[r2SCAN] half-Heusler TaRhSn(3 3 1) surface, outermost layer half a plane of Ta, subsurface Sn: work function = 4.02 eV
[r2SCAN+rVV10 with HSE06 band edges] Cs₂GeCl₆ (cesium hexachlorogermanate) (Fm3̄m), O_Cl: zero phonon line (hole capture at charge -1) = 2.40 eV, relaxation energy (hole capture at charge -1) = 1.00 eV, mean phonon energy (hole capture at charge -1) = 35 meV, lower bound on the Huang Rhys factor (hole capture at charge -1) = 28.1, classical barrier to nonradiative capture (hole capture at charge -1) = 0.49 eV, emission peak if radiative (hole capture at charge -1) = 1.40 eV
[r2SCAN+rVV10] Be(H₂PO₂)₂ (beryllium hypophosphite) (P4₁2₁2), (0 0 1)-oriented surface, outermost layer H, subsurface P: surface energy = 0.17 J/m2
[PBE0] sapphire (alumina), Ge_Al-Hf_Al pair: transition level above valence band (+2/0) = 5.09 eV, transition level above valence band (0/-1) = 7.15 eV, transition level above valence band (-1/-2) = 7.30 eV
[HSE06] Pb3O(OH)2I2 (C2/m), (001) surface, ending in I over Pb, from the bulk band edges: electron affinity = 3.60 eV
[HSE06] cubic diamond (carbon), Ge_C-N_C pair (remark: shallow levels aren't counted): highest stable charge = 1 e, lowest stable charge = -1 e
[r2SCAN] Zr₄CuP(0 0 1) surface (P4/mcc), outermost layer half a plane of CuP, subsurface 4 Zr: surface energy = 1.76 J/m2
[r2SCAN with HSE06 band edges] wurtzite beryllium selenide (P6₃mc), Va_Se (remark: further charges may be stable): unpaired electrons (charge +2) = 0.00, unpaired electrons (charge +1) = 1, unpaired electrons (charge 0) = 0.00, unpaired electrons (charge -2) = 0.00
[r2SCAN with HSE06 band edges] Cu₂InAlS₄ (I4̄2m), Hᵢ, in the growth regime where the defect forms most readily: formation energy with Fermi level in mid gap = 1.74 eV
[r2SCAN with HSE06 band edges] Cu2MgSiS4 (Pmn21), Mg vacancy (remark: further charges may be stable): unpaired electrons (charge -1) = 1, unpaired electrons (charge -2) = 0.00
[r2SCAN] V₃Te₄(1 0 0) surface (C2/m), outermost layer half a plane of V, subsurface Te: work function = 4.16 eV
[r2SCAN+rVV10] CsLiGeSe3 (C2/m): volume = 34.1 Å³/atom
[r2SCAN+rVV10 with HSE06 band edges] Ag2ZnSiTe4 (I-4), Zn on Si's site, in the growth that favours it most: formation energy with Fermi level at valence band top (charge 0) = 1.59 eV, formation energy with Fermi level at valence band top (charge -1) = 1.67 eV, formation energy with Fermi level at valence band top (charge -2) = 2.09 eV
[HSE06] rock-salt BaS (Fm-3m), Eu on Ba's site: transition level above valence band (+1/0) = 1.07 eV, transition level below conduction band (+1/0) = 2.05 eV
[r2SCAN+U] cubic potassium hexafluoromanganate(IV), (3 3 1)-oriented surface, outermost layer half a plane of F, subsurface half a plane of KF, half a plane of Mn, half a plane of KF, 2 F, half a plane of F and KF: filled surface states above valence top = 0.53 eV, tensile surface stress averaged over directions = 0.1 N/m
[r2SCAN+rVV10 with HSE06 band edges] HgCd₂SeS₂ (Cmc2₁), Va_S (remark: further charges may be stable): transition level above valence band (+2/0) = 0.63 eV, transition level below conduction band (+2/0) = 0.76 eV